Simulation summary

Mo3ReS4Te4 (space group Pm), P = 2 GPa / GGA-PBEsol / density of states within about 0.4 eV of the Fermi level 0.352 states/eV per atom
NaFeMnO4 (space group Imma), +1.5% uniaxial strain along [001] / GGA-PBEsol / density of states within about 0.4 eV of the Fermi level 0.346 states/eV per atom / spin polarisation near the Fermi level -10.70 % / largest spin moment on one atom 3.821 μB
HfV2IrO8 (space group C2/m) / DFT-LDA / density of states within about 0.4 eV of the Fermi level 0.359 states/eV per atom / largest spin moment on one atom 0.002 μB
pentlandite Co9S8, under uniaxial strain of -3% in the [001] direction, other dimensions fixed / DFT-LDA / density of states within about 0.4 eV of the Fermi level 0.357 states/eV per atom / energy relative to the unstrained cell 11.56 meV/atom / uniaxial stress, positive in tension -10.15 GPa
Ti4SSe6Te (space group P3m1), at the lattice parameters of Hf4SSe6Te / r2SCAN meta-GGA (remark: doubtful) / density of states within about 0.4 eV of the Fermi level 0.254 states/eV per atom
Au3Ag5Sn8 (space group Pm) / GGA-PBE / density of states within about 0.4 eV of the Fermi level 0.342 states/eV per atom
Hf3V2Se10 (space group P-3m1) / DFT-LDA / density of states within about 0.4 eV of the Fermi level 0.454 states/eV per atom / spin polarisation near the Fermi level 46.59 % / largest spin moment on one atom 1.127 μB
Pt2Ni6GeSi7 (space group Pm), (001) biaxial strain, ε_∥ = -3%, ε_⊥ = 0 / GGA-PBE / density of states within about 0.4 eV of the Fermi level 0.304 states/eV per atom / energy relative to the unstrained cell 31.46 meV/atom / mean in-plane stress, positive in tension -13.66 GPa